fluorite-type ScH2 [Fm-3m]
functional: r²SCAN
near-Fermi-level density of states (DOS, window half-width ≈ 0.2 eV): 0.223 states/eV per atom
avg. Fermi velocity v_F: 5.921 10⁵ m/s

CsCl-type MgAu
functional: GGA-PBE
near-Fermi-level density of states (DOS, window half-width ≈ 0.2 eV): 0.271 states/eV per atom
avg. Fermi velocity v_F: 13.05 10⁵ m/s

FeCo3GeSi3 [R3]
functional: GGA-PBEsol
near-Fermi-level density of states (DOS, window half-width ≈ 0.2 eV): 0.641 states/eV per atom
DOS spin polarization near E_F: -49.40 %
highest spin magnetic moment among all atomic sites: 0.394 μ_B

CoCuGeSi [Pmc2_1], -1.2% strain applied along the [010] axis
functional: optB88-vdW
near-Fermi-level density of states (DOS, window half-width ≈ 0.2 eV): 0.308 states/eV per atom

D022 Pd3Ta [I4/mmm]
functional: r²SCAN
near-Fermi-level density of states (DOS, window half-width ≈ 0.2 eV): 0.339 states/eV per atom
avg. Fermi velocity v_F: 5.611 10⁵ m/s

MoPtS4 [P-6m2]
functional: revTPSS
near-Fermi-level density of states (DOS, window half-width ≈ 0.2 eV): 0.517 states/eV per atom

PtNi3Si4 [Pm], (001) in-plane biaxial strain of -1%
functional: revPBE
near-Fermi-level density of states (DOS, window half-width ≈ 0.2 eV): 0.308 states/eV per atom
E_strained − E_unstrained: 2.451 meV/atom
average in-plane stress (σ_xx + σ_yy)/2 (tensile > 0): -2.916 GPa

Li2FeNiO4 [I-4m2], (110) in-plane biaxial strain of -1.6%
functional: vdW-DF-cx
near-Fermi-level density of states (DOS, window half-width ≈ 0.2 eV): 0.624 states/eV per atom
DOS spin polarization near E_F: -51.58 %
highest spin magnetic moment among all atomic sites: 2.670 μ_B

WMo [Cmmm], (010) in-plane biaxial strain of -1%
functional: r²SCAN
near-Fermi-level density of states (DOS, window half-width ≈ 0.2 eV): 0.471 states/eV per atom
avg. Fermi velocity v_F: 8.073 10⁵ m/s
E_strained − E_unstrained: 5.011 meV/atom
average in-plane stress (σ_xx + σ_yy)/2 (tensile > 0): -5.260 GPa

CoPd3Ge2 [Amm2]
functional: RPBE
near-Fermi-level density of states (DOS, window half-width ≈ 0.2 eV): 0.886 states/eV per atom
DOS spin polarization near E_F: -50.57 %
highest spin magnetic moment among all atomic sites: 1.503 μ_B

TaC2 [P6/mmm], constrained to the TaB2 lattice
functional: GGA-PBEsol
near-Fermi-level density of states (DOS, window half-width ≈ 0.2 eV): 0.484 states/eV per atom
avg. Fermi velocity v_F: 7.909 10⁵ m/s

HfNbC2 [P-6m2], constrained to the TiNbC2 lattice
functional: PW91
near-Fermi-level density of states (DOS, window half-width ≈ 0.2 eV): 0.619 states/eV per atom
avg. Fermi velocity v_F: 3.283 10⁵ m/s